At the r2SCAN level, a Zn atom (neighbours O at 1.93, 1.97, 2.09 and 2.19 Å; H at 1.82 Å; nearest metal In at 2.95 Å; 1.82 Å from the defect) at interstitial H (charge -1; as H on metal; nearest metals Zn at 1.8 Å, In at 2.0 Å, In at 2.4 Å, Ga at 2.7 Å and Ga at 2.7 Å) in melt-quenched amorphous InGaZnO4 (quench rate 3 K/ps) (remark: not checked against measurements; a learned potential made the glass; usually not the lowest form at this charge; without the cell's charged background, about 0.2 eV higher per unit of positive charge; with the core hole its sign may differ) shows an initial-state zinc 1s core-electron binding energy minus its mean value in the film without defects of 0.03 eV and an initial-state ΔBE(Zn 1s) vs. the same atom without the defect of -0.11 eV.